Calculated properties

When the gas-phase reaction Si(NEtMe)4 + HF → SiF(NEtMe)3 + HNEtMe is calculated with PBE0-D3(BJ), the absolute value of the TS imaginary frequency is 214 cm-1, the d_TS(F-H), breaking bond is 1.431 Å, the d_TS(Si-N), breaking bond is 1.908 Å, the forming N-H bond length in the transition state is 1.072 Å and the forming Si-F bond length in the transition state is 2.277 Å.
We ran PBE0-D3(BJ) on the gas-phase reaction AsH2(iBu) → AsH3 + Me2C=CH2 and found that its absolute value of the TS imaginary frequency is 1038 cm-1, its d_TS(C-H), breaking bond is 1.341 Å, its d_TS(As-C), breaking bond is 2.650 Å and its forming As-H bond length in the transition state is 1.788 Å.
When the gas-phase reaction Al(CH3CH(CH3)O)(CH3)2 → AlH(CH3)2 + CH3C(CH3)O is calculated with PBE0-D3(BJ), the TS imaginary mode frequency (absolute value) is 183 cm-1, the d_TS(C-H), breaking bond is 2.182 Å, the d_TS(Al-O), breaking bond is 1.966 Å and the Al-H bond length in the transition state (forming bond) is 1.652 Å.
We ran PBE0-D3(BJ) on the gas-phase reaction Mg(OtBu)2 → Mg(OH)(OtBu) + Me2C=CH2 and found that its absolute value of the TS imaginary frequency is 1646 cm-1, its d_TS(C-H), breaking bond is 1.505 Å, its d_TS(O-C), breaking bond is 1.735 Å and its forming O-H bond length in the transition state is 1.149 Å.
We ran ωB97M-V on the gas-phase reaction AlMe2Cl + H2O → AlMe2(OH) + HCl and found that its absolute value of the TS imaginary frequency is 162 cm-1, its d_TS(O-H), breaking bond is 1.609 Å, its d_TS(Al-Cl), breaking bond is 2.668 Å, its forming Cl-H bond length in the transition state is 1.358 Å and its forming Al-O bond length in the transition state is 1.776 Å.
We ran PBE0-D3(BJ) on the gas-phase reaction PCl3 + NH3 → PCl2(NH2) + HCl and found that its absolute value of the TS imaginary frequency is 227 cm-1, its d_TS(N-H), breaking bond is 1.158 Å, its d_TS(P-Cl), breaking bond is 2.901 Å, its forming Cl-H bond length in the transition state is 1.689 Å and its forming P-N bond length in the transition state is 1.815 Å.
When the gas-phase reaction Hf(N(CH3)2)3Cp → HfH(N(CH3)2)2Cp + CH3NCH2 is calculated with PBE0-D3(BJ), the TS imaginary mode frequency (absolute value) is 119 cm-1, the d_TS(C-H), breaking bond is 2.168 Å, the d_TS(Hf-N), breaking bond is 2.642 Å and the Hf-H bond length in the transition state (forming bond) is 1.919 Å.
When the gas-phase reaction SnMe3(NHEt) → SnHMe3 + HN=CHMe is calculated with PBE0-D3(BJ), the absolute value of the TS imaginary frequency is 804 cm-1, the d_TS(C-H), breaking bond is 1.463 Å, the d_TS(Sn-N), breaking bond is 2.424 Å and the forming Sn-H bond length in the transition state is 1.934 Å.
We ran PBE0-D3(BJ) on the gas-phase reaction SiMe3(OEt) + HF → SiMe2F(OEt) + CH4 and found that its absolute value of the TS imaginary frequency is 828 cm-1, its d_TS(F-H), breaking bond is 1.231 Å, its d_TS(Si-C), breaking bond is 2.159 Å, its forming C-H bond length in the transition state is 1.294 Å and its forming Si-F bond length in the transition state is 2.046 Å.
We ran PBE0-D3(BJ) on the gas-phase reaction Si(tBu)Cl3 → SiHCl3 + Me2C=CH2 and found that its absolute value of the TS imaginary frequency is 548 cm-1, its d_TS(C-H), breaking bond is 1.806 Å, its d_TS(Si-C), breaking bond is 2.140 Å and its forming Si-H bond length in the transition state is 1.547 Å.
We ran ωB97M-V on the gas-phase reaction SeH(OMe) → SeH2 + HCHO and found that its absolute value of the TS imaginary frequency is 1228 cm-1, its d_TS(C-H), breaking bond is 1.283 Å, its d_TS(Se-O), breaking bond is 2.308 Å and its forming Se-H bond length in the transition state is 1.881 Å.
When the gas-phase reaction GeCl3(NEtMe) → GeHCl3 + MeN=CHMe is calculated with PBE0-D3(BJ), the absolute value of the TS imaginary frequency is 893 cm-1, the d_TS(C-H), breaking bond is 1.771 Å, the d_TS(Ge-N), breaking bond is 1.922 Å and the forming Ge-H bond length in the transition state is 1.723 Å.
When the gas-phase reaction LaH3 + NH3 → LaH2(NH2) + H2 is calculated with PBE0-D3(BJ), the absolute value of the TS imaginary frequency is 1106 cm-1, the d_TS(N-H), breaking bond is 1.365 Å, the d_TS(La-H), breaking bond is 2.312 Å, the internuclear distance of the partially formed H-H bond in the activated complex is 1.024 Å and the forming La-N bond length in the transition state is 2.387 Å.
When the gas-phase reaction Al(CH3CH(CH2)CH3)2I → Al(CH3CH(CH2)CH3)(CH3)I + CH3CHCH2 is calculated with PBE0-D3(BJ), the TS imaginary mode frequency (absolute value) is 465 cm-1, the breaking C–C bond length in the transition state is 2.132 Å, the d_TS(Al-C), breaking bond is 2.004 Å and the Al-C bond length in the transition state (forming bond) is 2.119 Å.
When the gas-phase reaction SiH3(NEt2) + HF → SiH2F(NEt2) + H2 is calculated with PBE0-D3(BJ), the absolute value of the TS imaginary frequency is 1040 cm-1, the d_TS(F-H), breaking bond is 1.199 Å, the d_TS(Si-H), breaking bond is 1.711 Å, the internuclear distance of the partially formed H-H bond in the activated complex is 0.971 Å and the forming Si-F bond length in the transition state is 2.004 Å.
When the gas-phase reaction Al(CH3)F2 → AlF + CH3F is calculated with PBE0-D3(BJ), the TS imaginary mode frequency (absolute value) is 744 cm-1, the d_TS(Al-F), breaking bond is 1.793 Å, the d_TS(Al-C), breaking bond is 2.633 Å and the C-F bond length in the transition state (forming bond) is 1.842 Å.
When the gas-phase reaction Al(iPr-amd)(CH3)2 → Al(CH3CH(CH3)NC(CH2)NCH(CH3)CH3)(CH3) + CH4 (iPr-amd: N,N'-diisopropylacetamidinate) is calculated with PBE0-D3(BJ), the TS imaginary mode frequency (absolute value) is 1312 cm-1, the d_TS(C-H), breaking bond is 1.543 Å, the d_TS(Al-C), breaking bond is 2.243 Å and the C-H bond length in the transition state (forming bond) is 1.391 Å.
We ran PBE0-D3(BJ) on the gas-phase reaction Mo(OMe)5 → MoH(OMe)4 + HCHO and found that its absolute value of the TS imaginary frequency is 293 cm-1, its d_TS(C-H), breaking bond is 2.156 Å, its d_TS(Mo-O), breaking bond is 2.361 Å and its forming Mo-H bond length in the transition state is 1.741 Å.
We ran PBE0-D3(BJ) on the gas-phase reaction PH2(tBu) + NH3 → PH2(NH2) + isobutane and found that its absolute value of the TS imaginary frequency is 644 cm-1, its d_TS(N-H), breaking bond is 1.090 Å, its d_TS(P-C), breaking bond is 2.484 Å, its forming C-H bond length in the transition state is 1.751 Å and its forming P-N bond length in the transition state is 1.867 Å.
We ran PBE0-D3(BJ) on the gas-phase reaction SnMe3(NHMe) → SnHMe3 + HN=CH2 and found that its absolute value of the TS imaginary frequency is 769 cm-1, its d_TS(C-H), breaking bond is 1.425 Å, its d_TS(Sn-N), breaking bond is 2.467 Å and its forming Sn-H bond length in the transition state is 1.932 Å.
When the gas-phase reaction BCl2(OiPr) → BHCl2 + Me2CO is calculated with PBE0-D3(BJ), the absolute value of the TS imaginary frequency is 189 cm-1, the d_TS(C-H), breaking bond is 2.090 Å, the d_TS(B-O), breaking bond is 1.612 Å and the forming B-H bond length in the transition state is 1.222 Å.
We ran PBE0-D3(BJ) on the gas-phase reaction AsH2(tBu) + NH3 → AsH(tBu)(NH2) + H2 and found that its absolute value of the TS imaginary frequency is 1029 cm-1, its d_TS(N-H), breaking bond is 1.136 Å, its d_TS(As-H), breaking bond is 2.141 Å, its internuclear distance of the partially formed H-H bond in the activated complex is 1.257 Å and its forming As-N bond length in the transition state is 2.005 Å.
When the gas-phase reaction WCl5 + H2O → WCl4(OH) + HCl is calculated with PBE0-D3(BJ) (remark: spin-orbit coupling is treated only roughly), the absolute value of the TS imaginary frequency is 635 cm-1, the d_TS(O-H), breaking bond is 1.387 Å, the d_TS(W-Cl), breaking bond is 2.694 Å, the forming Cl-H bond length in the transition state is 1.426 Å and the forming W-O bond length in the transition state is 1.993 Å.
We ran PBE0-D3(BJ) on the gas-phase reaction SiH2Cl2 + H2O → SiH2Cl(OH) + HCl and found that its absolute value of the TS imaginary frequency is 262 cm-1, its d_TS(O-H), breaking bond is 1.078 Å, its d_TS(Si-Cl), breaking bond is 2.570 Å, its forming Cl-H bond length in the transition state is 1.718 Å and its forming Si-O bond length in the transition state is 1.778 Å.